DFT results

InBSb2 [P3m1, trigonal] by r²SCAN+D3(BJ) -> average DOS within approximately ±0.2 eV of the Fermi level 0.203 states/eV per atom, Fermi velocity averaged over the Fermi surface 4.394 10⁵ m/s
A15 Mo3Al [Pm-3n, cubic], Nb dopant on an Al site (NbAl), Nb doping level: 12.5% by r2SCAN -> unit-cell edge length a 4.970 Å, average distance from the impurity site to the 12 nearest atoms 2.809 Å, volume change per atom 1.251 %
LaFI2 [P63/mmc] by SevenNet-0+D3(BJ) (machine-learned potential) -> B_0 20 GPa
(010) TaRh2 surface [Cmcm, orthorhombic], 11.9 Å slab by r2SCAN -> average nearest-neighbor distance 2.659 Å, z_max − z_min of the slab's atomic positions 10.06 Å, closest atom–atom distance 2.586 Å
(10-10) La3BiSe2 surface [P-3m1, trigonal], 15.2 Å slab by LDA -> vacuum work function 3.29 eV
Hf4Nb2Al3C3 [C2/c, monoclinic], neutral C antisite on the Al site (CAl) (site 1 of 2), periodic cell with 24 atoms by optB88-vdW -> average DOS within approximately ±0.4 eV of the Fermi level 0.374 states/eV per atom
Mn3Pd12Sb [P4/mmm], neutral Mn vacancy (site 1 of 2), 32-atom cell, from the pure elements by PBEsol -> formation energy E_f 2.26 eV
Zr4AlC3 [P63/mmc, hexagonal], neutral C vacancy (VC) (site 1 of 2), 48-atom supercell, elemental reference states by LDA (remark: doubtful: it includes the strain energy of another functional's geometry) -> formation energy E_f 1.77 eV
MnRhP [P31m], Ru substituting for Rh, 1 in 9 by LDA -> average DOS within approximately ±0.4 eV of the Fermi level 0.699 states/eV per atom, spin polarisation near the Fermi level -24.32 %, total spin magnetic moment of the cell 27.18 Bohr magnetons, largest on-site spin moment 2.979 Bohr magnetons
TaPtS2Se2 [P3m1, trigonal] by r²SCAN+rVV10 -> unit-cell edge length a 3.529 Å, c lattice constant 11.66 Å
Bi2SSe2 [Pnma] by HSE06 -> calculated E_g 1.65 eV
Bi2InSbTe6, (010) slab, thickness: approx. 10 Å, indexing: ordered cell, substitution: Sc for outermost Sb by LDA -> vacuum work function 4.23 eV
BaSr2AlO [P4/mmm, tetragonal] by r2SCAN (remark: doubtful: the cell and its end members may not have kept one structure) -> formation energy referenced to the Pm-3m phases of Ba3AlO and Sr3AlO 17.13 meV/atom
Pt4S4Se3Te [P3m1], neutral H interstitial, 36-atom cell by rVV10 -> average DOS within approximately ±0.4 eV of the Fermi level 0.292 states/eV per atom
Ba2CuF6 [Cmce, orthorhombic], neutral Cu vacancy (VCu), 36-atom supercell, elemental reference states by r2SCAN (remark: doubtful) -> formation energy E_f 3.80 eV
Zr5Ta3Rh [Imm2] by PET-OMat-S (machine-learned potential) -> cell volume per atom 20.1 Å³ per atom